Simulation summary

Formula & Space group & Case & Theory & Remark & Average electron effective mass [m₀] \\
\hline
CaAu$_2$GeS$_2$Se$_2$ & No. 5 & (100) in-plane biaxial strain of +2.4%, no out-of-plane cell relaxation & r²SCAN+D3(BJ) & - & 0.34 \\
ordered K$_{0.75}$Na$_{0.25}$NbO$_3$ & No. 229 & biaxial ε$_∥$ = -2.4%, (111) plane & DFT-r2SCAN & doubtful: the result may have an error that comes from the set-up or the analysis & 0.41 \\
Be$_8$CoIrAl$_2$ & No. 115 & [100] axis strained uniaxially by +1% & DFT-r2SCAN & doubtful & 0.37 \\
ZnAl2O4 spinel & Fd-3m & +3.6% biaxial strain in the (111) plane & DFT-HSE06 & - & 0.35 \\
CaI$_2$ & No. 62 & - & DFT-HSE06 & - & 0.70 \\
SrCaMo2O8 & I-4 & - & vdW-DF-C09 & - & 2.46 \\
Mg$_4$SnSe$_2$Te$_3$ & No. 160 & - & DFT-r2SCAN & doubtful: the gap is so narrow that the bands may be inverted & 0.24 \\
Cs2SrF4 & I4/mmm & - & DFT-PBEsol & - & 0.46 \\
Cu3 K2 Rb1 Sb2 & R-3m & - & DFT-PBEsol & doubtful & 0.32 \\
C2Cl4N3P & Cmcm & - & r²SCAN+D3(BJ) & doubtful & 4.38 \\
ordered GaTe$_{0.25}$Se$_{0.25}$S$_{0.5}$ & - & 2D slab, uniaxially strained by +1.5% along a shortest lattice vector, transverse dimensions unchanged & DFT-PBEsol & - & 0.21 \\
WCl6 & R-3 & at 4.5 GPa & vdW-DF-C09 & doubtful & 0.87 \\
1:2 ordered perovskite Ba$_3$MgTa$_2$O$_9$ & - & under 9 GPa & AM05 & - & 0.64 \\
BaSr$_2$AlO$_4$F & No. 140 & - & r²SCAN+D3(BJ)-ATM & - & 1.12 \\
K$_2$SI$_3$Br$_3$ & No. 42 & (001) in-plane biaxial strain of +2.4%, no out-of-plane cell relaxation & r²SCAN+D3(BJ) & - & 0.35 \\
Cs$_2$NaMnClF$_5$ & No. 107 & - & DFT-PBEsol & - & 4.33 \\